{"compound": "HgPNI2", "space_group": "No. 38", "system": "pressurized to 3 GPa", "method": "optB88-vdW", "directionally averaged hole effective mass (harmonic mean) [m₀]": 0.798}
{"compound": "Sr2HfSnO6", "space_group": "No. 225", "method": "r2SCAN+rVV10", "calculated direct gap E_g,dir [eV]": 4.906}
{"compound": "CuPt-ordered Ga2PAs", "space_group": "R3m", "system": "+2% biaxial strain in the (0001) plane", "method": "AM05", "remark": "without LO-TO splitting", "top zone-centre optical mode [1/cm]": 347}
{"compound": "CrN", "space_group": "No. 139", "system": "+2.4% biaxial strain parallel to (100)", "method": "SCAN", "largest atomic spin magnetic moment [μ_B]": 2.595, "experiment": "unstrained CrN (phase not stated): ordered moment 2.4 μB (for Cr, 77 K)"}